DFT results

ScTiCo2, slab model of the (110) surface, slab thickness of about 8 Å by r2SCAN (remark: doubtful) -> density of states within about 0.2 eV of the Fermi energy 0.643 states/eV per atom, DOS spin polarization near EF -17.22 %, largest atomic spin magnetic moment 1.079 μB
Ta2Mo3 (space group P4/mmm), (001) surface, 8.0 Å film by PBEsol -> density of states within about 0.2 eV of the Fermi energy 1.455 states/eV per atom
(110)-oriented Hf5MoFe4 surface (space group P4/mmm), 4.4 Å thin film by r2SCAN -> density of states within about 0.2 eV of the Fermi energy 1.032 states/eV per atom
(11-20)-oriented SrNiCu2 surface (space group R3m), 4.1 Å thin film by r2SCAN -> density of states within about 0.2 eV of the Fermi energy 0.540 states/eV per atom
CaInF6 (space group Fm-3m), (001) surface, 4.3 Å film by r²SCAN+D3(BJ) -> density of states within about 0.2 eV of the Fermi energy 2.562 states/eV per atom
(110)-oriented CoNiCu surface (space group P4mm), 3.5 Å thin film by HISS -> density of states within about 0.2 eV of the Fermi energy 0.129 states/eV per atom, DOS spin polarization near EF 52.13 %, largest atomic spin magnetic moment 2.029 μB
Mg3Pt7, (100) film, about 14 Å thick ({110} on the underlying cubic axes), with In for the outermost Mg by r2SCAN -> density of states within about 0.2 eV of the Fermi energy 0.531 states/eV per atom
Mg4Pt2GaSi (space group P-6m2), (11-20) surface, 8.6 Å film by HSE06 -> density of states within about 0.2 eV of the Fermi energy 0.258 states/eV per atom
(11-20)-oriented BaSrPdAl surface (space group R3m), 11.0 Å thin film by PBEsol -> density of states within about 0.2 eV of the Fermi energy 0.911 states/eV per atom
(101)-oriented Mo4BSi surface (space group P4/mcc), 3.7 Å thin film by HSE06 -> density of states within about 0.2 eV of the Fermi energy 0.372 states/eV per atom
EuHg3, slab model of the (0001) surface, thickness ~8 Å, Cd replacing the outermost Eu atoms by PBEsol (remark: doubtful) -> density of states within about 0.2 eV of the Fermi energy 0.617 states/eV per atom
(110)-oriented NbAu4 surface (space group I4/m), 4.5 Å thin film by PBEsol -> density of states within about 0.2 eV of the Fermi energy 0.902 states/eV per atom
(10-10)-oriented Fe2PtNi surface (space group R-3m), 6.8 Å thin film by PBEsol -> density of states within about 0.2 eV of the Fermi energy 1.014 states/eV per atom, DOS spin polarization near EF -59.94 %, largest atomic spin magnetic moment 2.977 μB
MgAu2Sn (space group Fm-3m) by optB86b-vdW -> density of states within about 0.2 eV of the Fermi energy 0.287 states/eV per atom, average band velocity magnitude at EF 11.30 10⁵ m/s
(100)-oriented LaGa3Al surface (space group I4mm), 9.0 Å thin film by HSEsol -> density of states within about 0.2 eV of the Fermi energy 0.253 states/eV per atom
BiSb2Te4 (space group R-3m), sheet, 1 layer by r²SCAN+D3(BJ) (remark: doubtful) -> density of states within about 0.2 eV of the Fermi energy 0.538 states/eV per atom
Sc4Zn3Al (space group R-3m) by HSE06 -> density of states within about 0.2 eV of the Fermi energy 0.509 states/eV per atom
platinum, slab model of the (10-10) surface, thickness ~10 Å, Ir replacing the outermost Pt atoms by WC (remark: doubtful) -> density of states within about 0.2 eV of the Fermi energy 1.368 states/eV per atom
(001)-oriented MnFeB3 surface (space group Cmcm), 5.9 Å thin film by PBEsol -> density of states within about 0.2 eV of the Fermi energy 0.562 states/eV per atom, DOS spin polarization near EF -25.52 %, largest atomic spin magnetic moment 2.220 μB
(100)-oriented K2CuO2 surface (space group I4/mmm), 7.7 Å thin film by r2SCAN (remark: doubtful) -> density of states within about 0.2 eV of the Fermi energy 0.549 states/eV per atom
Ti3Bi (space group I4/mcm), (101) surface, 11.8 Å film by r2SCAN -> density of states within about 0.2 eV of the Fermi energy 0.979 states/eV per atom
ScIrSn (space group P-62m) by BEEF-vdW -> density of states within about 0.2 eV of the Fermi energy 0.565 states/eV per atom
(110)-oriented RhPtCu4 surface (space group P4/mmm), 7.7 Å thin film by LDA (VWN) -> density of states within about 0.2 eV of the Fermi energy 0.925 states/eV per atom
La2Pt6Zn, slab model of the (0001) surface, ≈12-Å-thick layer with the outermost Pt substituted by Pd, indices in the ordered crystal's lattice basis by mBEEF -> density of states within about 0.2 eV of the Fermi energy 0.204 states/eV per atom
Ca3NiIn3Ge2 (space group P-62m) by LDA -> density of states within about 0.2 eV of the Fermi energy 0.295 states/eV per atom
(11-20)-oriented FeCo7 surface (space group P-6m2), 3.7 Å thin film by HISS (remark: doubtful: the cells may differ in a second way, such as a distortion that only some of them made, so their differences needn't come from the stated change) -> density of states within about 0.2 eV of the Fermi energy 0.132 states/eV per atom
HfCo6Ga5 (space group Cmmm), (010) surface, 18.3 Å film by HSE06 -> density of states within about 0.2 eV of the Fermi energy 0.236 states/eV per atom, DOS spin polarization near EF -15.32 %, largest atomic spin magnetic moment 1.831 μB
PdIn (space group C2/m) by HISS -> density of states within about 0.2 eV of the Fermi energy 0.289 states/eV per atom
(111)-oriented Sc6Sn2N surface (space group Fm-3m), 5.1 Å thin film by PBEsol -> density of states within about 0.2 eV of the Fermi energy 1.407 states/eV per atom
Hf2TiSe2Te4 (space group C2/m), sheet, 2 layers by r2SCAN -> density of states within about 0.2 eV of the Fermi energy 0.211 states/eV per atom
Mg3Ir2PdIn3, slab model of the (10-10) surface, ≈13-Å-thick layer with the outermost In substituted by Ga, indices in the ordered crystal's lattice basis by LDA -> density of states within about 0.2 eV of the Fermi energy 0.384 states/eV per atom
(110)-oriented Pd2B surface (space group Pnnm), 6.9 Å thin film by PBEsol -> density of states within about 0.2 eV of the Fermi energy 0.318 states/eV per atom